DFT results

Ag3 Pd3 Sn2 in Pm, No. 6
functional: SevenNet-0 (machine-learned potential)
lowest optical phonon at the zone centre (negative if imaginary): 39.88 cm⁻¹

cubic perovskite CaMoO3 in Pm-3m, on the lattice of SrMoO3
functional: r2SCAN
lowest optical phonon at the zone centre (negative if imaginary): -71.45 cm⁻¹

MnCoPt6 in P4/mmm
functional: PET-OMat-S (machine-learned potential)
lowest optical phonon at the zone centre (negative if imaginary): 73.17 cm⁻¹

Mo3 S8 W1 in P-6m2, No. 187
functional: PET-OMat-S+D3(BJ) (machine-learned potential)
lowest optical phonon at the zone centre (negative if imaginary): 17.55 cm⁻¹

Al4 Ni2 Ta1 Ti1 in Pmm2, No. 25
functional: SevenNet-0 (machine-learned potential)
remark: doubtful: it relaxed to a cell whose proportions differ from the given one's by over 8%
lowest optical phonon at the zone centre (negative if imaginary): 60.19 cm⁻¹

Al1 Ga1 in P4/mmm, No. 123, at 2 GPa
functional: MACE-MPA-0 (machine-learned potential)
lowest optical phonon at the zone centre (negative if imaginary): 138.9 cm⁻¹

Al2NP in P-3m1
functional: rVV10
lowest optical phonon at the zone centre (negative if imaginary): 126.4 cm⁻¹

Al1 B1 N1 Sb1 in R3m, No. 160
functional: PBEsol
lowest optical phonon at the zone centre (negative if imaginary): 77.14 cm⁻¹

MoSe2, sheet, +0.5% uniaxial strain along a shortest lattice vector
functional: PBE
lowest optical phonon at the zone centre (negative if imaginary): 161.8 cm⁻¹

silver(I) carbonate in C2/m, No. 12, on the lattice of Na2CO3
functional: PBEsol
lowest optical phonon at the zone centre (negative if imaginary): -194.4 cm⁻¹

Al5 Ga1 P6 in P31m, No. 157
functional: PBE
lowest optical phonon at the zone centre (negative if imaginary): 97.76 cm⁻¹
mean electronic relative permittivity: 8.540

Co4 Ni2 Ru1 in Cm, No. 8
functional: PET-OMat-S (machine-learned potential)
lowest optical phonon at the zone centre (negative if imaginary): 123.3 cm⁻¹

S1 Se3 Ti1 W1 in P3m1, No. 156
functional: GFN1-xTB (tight binding)
lowest optical phonon at the zone centre (negative if imaginary): 11.72 cm⁻¹

Be1 Cd2 S3 in P3m1, No. 156
functional: PBEsol
lowest optical phonon at the zone centre (negative if imaginary): 33.79 cm⁻¹
mean electronic relative permittivity: 6.052
long-wavelength refractive index (mean over directions): 2.460

delta-titanium mononitride, +1.5% uniaxial strain along [111]
functional: r2SCAN
lowest optical phonon at the zone centre (negative if imaginary): 508.4 cm⁻¹

O4 Pb1 Sn3, atomically thin sheet, +1.6% uniaxial strain in its plane, at right angles to a shortest lattice vector
functional: PBEsol
lowest optical phonon at the zone centre (negative if imaginary): 50.89 cm⁻¹